First-principles data

CsRbCd2Sb2 [P4mm], substitutional Si on the Sb site (SiSb) (site 1 of 2), 1 in 8; PBEsol; substitution energy 1.54 eV
barium bismuth oxyborate [P-1], neutral vacant O site (VO) (site 1 of 3), 28-atom cell, from the pure elements; TM (remark: doubtful: it includes the strain energy of another functional's geometry); formation enthalpy 5.62 eV
Pd2AgSb, (110) film, about 9 Å thick (on the ordered crystal's own axes), with Li for the outermost Ag; PBEsol; nearest-neighbor distance averaged over all atoms 2.686 angstrom; vertical height h between the lowest and highest atoms 7.159 angstrom; separation between a replacement atom and the closest atom in the rest of the thin film 2.692 angstrom
Fe3Pt4Ni [Pmma]; PBEsol; density of states within about 0.4 eV of the Fermi energy 0.867 states/eV per atom; spin polarisation in the vicinity of the Fermi level -32.21 %; highest spin magnetic moment among all atomic sites 3.015 Bohr magnetons
Mn2AgAuCu2Al2 [P-4m2]; PBEsol+DMFT; maximum long-time d-shell magnetic moment in the paramagnetic phase 3.476 Bohr magnetons; max. instantaneous d moment 3.617 Bohr magnetons
La4Ag2O [I4/mmm], neutral H interstitial (H_{i}), 35-atom cell, from the pure elements; PET-MAD-S 1.6 (machine-learned potential); formation enthalpy -0.63 eV
In6GaP4As3 [Cm], S substituting for As (next to 4 In), 1 in 9; HSE06; computed largest energy gap near the Fermi level 0.376 eV; computed energy separation between the highest filled and lowest empty states 0.000 eV
Cd8S7Se [Pmm2], neutral S-on-Cd antisite (SCd) (site 5 of 6), 32-atom cell, from the pure elements; r2SCAN+D3(BJ)-ATM; formation enthalpy 3.40 eV
Y4SnTe4 [C2/m], substitutional Cd on the Y site (CdY) (next to 1 Sn and 5 Te), 8.33% Cd; r2SCAN; density of states within about 0.4 eV of the Fermi energy 0.183 states/eV per atom
KAg3CdC6N6 [P312], neutral vacant Ag site (VAg), 34-atom cell; r2SCAN; total spin moment ms of the cell 1 Bohr magnetons; highest spin magnetic moment among all atomic sites 0.212 Bohr magnetons
L12 Pt3In [Pm-3m]; HSE06 (remark: doubtful: it includes the strain energy of another functional's geometry); formation enthalpy -0.52 eV/atom
GdPtSi(110) slab [I4_1md], 4.3 Å film; r2SCAN; electron work function 3.55 eV